DFT results

Compound, Case, Functional, Remark, "Change in apparent activation energy relative to the clean surface, both measured from the gas phase [eV]"
AlH(CH3)2(ads) → Al(CH3)2(ads) + H(ads) over EtCp-precovered (3.0 per nm²) Al/Ni-terminated NiAl(110), 1.64 nm² cell, r2SCAN+rVV10//rev-vdW-DF2, "the same calculation in rev-vdW-DF2 missed its lab check on clean surfaces' barriers; the layer rearranges into a higher form than its reference, and a lower one may exist; the clean surface's cell may differ in width", 0.69
reaction Mo((CH3)3CN)2(N(CH3)2)2* → Mo((CH3)3CN)2(N(CH3)2)* + N(CH3)2* on Si-terminated tetragonal MoSi2(112) precovered with 4.8 Cl per nm², 1.65 nm² cell, rev-vdW-DF2, "this method missed its lab check on clean surfaces' barriers; the surface itself rearranges; the layer rearranges into a higher form than its reference, and a lower one may exist; the clean surface was searched harder than the layer; it binds differently on the clean surface", 2.29
the reaction Ir(C2H4)2(acac)* → Ir(CH3C(O)CC(CH3)O)(C2H4)2* + H* on Ir(111) precovered with 7.4 O per nm², "1.61 nm² cell, acac: acetylacetonate", rev-vdW-DF2, this method missed its lab check on clean surfaces' barriers; it binds differently on the clean surface, 1.60
reaction Ru(C6H6)(chd)* → Ru(cyclo[CCHCHCHCHCH])(chd)* + H* on Al-terminated RuAl(100) precovered with 1.9 CH3CH(CH2)CH3 per nm², "1.61 nm² cell, chd: 1,3-cyclohexadiene", optB88-vdW//rev-vdW-DF2, "the same calculation in rev-vdW-DF2 missed its lab check on clean surfaces' barriers; the barrier may be too low, as DFT didn't follow the whole path; it binds differently on the clean surface", -0.40
formation of SiHCl2* and Cl* from SiHCl3* on the Co/Si-terminated CoSi(100) slab with PF3 preadsorbed at a surface density of 4.3 nm⁻², 1.17 nm² cell, rev-vdW-DF2, this method missed its lab check on clean surfaces' barriers; the saddle has no imaginary mode on a rigid slab; an earlier saddle may be higher; it binds differently on the clean surface, 1.77
elementary step Mo(PF3)6* → Mo(PF3)5* + PF3* on Mo(110) at an N precoverage of 4.6 nm⁻², 1.75 nm² cell, rev-vdW-DF2, "this method missed its lab check on clean surfaces' barriers; the layer rearranges into a higher form than its reference, and a lower one may exist; the search may have missed a lower arrangement of the layer; only an estimate, as no saddle converged; the clean surface's cell may differ in width; the clean surface's value is doubtful", 0.97
reaction Ru(Me-amd)2(CO)2* → Ru(CH3NC(CH3)NCH2)(Me-amd)(CO)2* + H* on Ru(0001) precovered with 3.8 NH per nm², "1.59 nm² cell, Me-amd: N,N'-dimethylacetamidinate", RPBE//rev-vdW-DF2, the clean surface was searched harder than the layer, 1.36
reaction NiCp(NO)* → Ni(cyclo[CCHCHCHCH])(NO)* + H* on Ni-terminated δ-Ni2Si(100) (axes b < a < c) precovered with 13.4 Si per nm², 1.05 nm² cell, RPBE//rev-vdW-DF2, the surface itself rearranges; it binds differently on the clean surface, 0.78
adsorbed CH3CH2I → adsorbed CH3CHI + adsorbed H on Rh(111) bearing 2.5 Me-amd ligands per nm², "1.57 nm² cell, Me-amd: N,N'-dimethylacetamidinate", r2SCAN+rVV10//rev-vdW-DF2, "the same calculation in rev-vdW-DF2 missed its lab check on clean surfaces' barriers; the barrier may be too high, as the path starts above the reactants' lowest state; the slab's lower magnetic state isn't used; the clean surface's cell may differ in width; the clean surface's value is doubtful", 1.06
surface reaction HI(a) → H(a) + I(a) over Si-terminated NiSi2(111) precovered by I at 6.9 per nm², 1.15 nm² cell, rev-vdW-DF2, this method missed its lab check on clean surfaces' barriers; the clean surface's value is doubtful, 0.29
reaction Cu(Me-amd)* → Cu* + Me-amd* on Al-terminated θ-CuAl2(001) precovered with 2.2 Me-amd per nm², "1.83 nm² cell, Me-amd: N,N'-dimethylacetamidinate", rev-vdW-DF2, this method missed its lab check on clean surfaces' barriers; the layer has a lower arrangement that the search missed; the saddle has no imaginary mode on a rigid slab; the surface itself rearranges; the clean surface was searched harder than the layer; the clean surface's cell may differ in width, -0.02
the reaction Ti(CH3)2Cp2* → Ti(CH3)Cp2* + CH3* on Si-terminated C54-TiSi2(111) precovered with 17.6 Ti per nm², 1.82 nm² cell, r2SCAN+rVV10//rev-vdW-DF2, "the same calculation in rev-vdW-DF2 missed its lab check on clean surfaces' barriers; the program warned about an electronic state; a lower path, on which other bonds change too, may exist; only an estimate, as no saddle converged; it binds differently on the clean surface", -1.98